At the r2SCAN+rVV10 level, C14H14O7Zn in P2_1 shows a gap slope with pressure of -114 meV/GPa, a calculated gap slope with log volume of 1.93 eV, a calculated least direct gap slope with log volume of 1.93 eV and a hydrostatic bulk modulus of 16.9 GPa. According to r2SCAN+rVV10, PtSO4 (platinum(II) sulfate) in Ibam has a gap slope with pressure of 2.5 meV/GPa, a calculated gap slope with log volume of -0.09 eV, a calculated least direct gap slope with log volume of -0.33 eV and a hydrostatic bulk modulus of 37.2 GPa. At the DFT (r2SCAN) level, Sr3ZrSi2O9 in P2_1/c shows a gap slope with pressure of 35.6 meV/GPa, a calculated gap slope with log volume of -3.69 eV, a calculated least direct gap slope with log volume of -4.06 eV and a hydrostatic bulk modulus of 104 GPa. At the r2SCAN+rVV10 level, C6H18Cl4N2Pt in P21/c shows a gap slope with pressure of -32.5 meV/GPa, a calculated gap slope with log volume of 0.41 eV, a calculated least direct gap slope with log volume of 0.20 eV and a hydrostatic bulk modulus of 12.5 GPa.